DFT results

We ran PBEsol on TiMo (Imma) and found that its logarithmic mean energy of the phonons that couple is 19.0 meV, its London penetration depth without defects is 47 nm, its coherence length without defects is 53 nm, its spread of the superconducting gap over the Fermi surface is 48 % and its product of λ and the phonons' mean square energy is 348 meV².
When AgLuTe₂ (R3̄m) is calculated with r2SCAN, the volume is 28.4 Å³/atom.